Calculated properties

Calculations on Fe3Co (space group No. 65) with DFT-r2SCAN yield an upper limit of the phonon spectrum of 322 cm^-1, an average phonon frequency ⟨ω⟩ of 233 cm^-1, an equivalent Debye temperature for the first phonon frequency moment of 448 K, a width of the largest phonon bandgap of 0 cm^-1, a zero-point energy (ZPE) of 43.4 meV/atom and a constant-volume specific heat (Cv, 298 K) of 0.395 J g⁻¹ K⁻¹.
With r2SCAN+U, we obtain for Rb2KCrF6 (space group No. 87) an upper limit of the phonon spectrum of 596 cm^-1, a maximum longitudinal phonon frequency at the Gamma point of 593 cm^-1, an average phonon frequency ⟨ω⟩ of 223 cm^-1, an equivalent Debye temperature for the first phonon frequency moment of 428 K, a width of the largest phonon bandgap of 104 cm^-1 and a zero-point energy (ZPE) of 41.4 meV/atom.
With DFT-r2SCAN, we obtain for ScRh3 (space group Pm-3m) an upper limit of the phonon spectrum of 246 cm^-1, an average phonon frequency ⟨ω⟩ of 163 cm^-1, an equivalent Debye temperature for the first phonon frequency moment of 313 K, a width of the largest phonon bandgap of 0 cm^-1, a zero-point energy (ZPE) of 30.3 meV/atom and a constant-volume specific heat (Cv, 298 K) of 0.267 J g⁻¹ K⁻¹.
Calculations on BaCu2As2 (space group I4/mmm) with DFT-r2SCAN yield an upper limit of the phonon spectrum of 199 cm^-1, an average phonon frequency ⟨ω⟩ of 121 cm^-1, an equivalent Debye temperature for the first phonon frequency moment of 233 K, a width of the largest phonon bandgap of 18 cm^-1, a zero-point energy (ZPE) of 22.6 meV/atom and a constant-volume specific heat (Cv, 298 K) of 0.291 J g⁻¹ K⁻¹.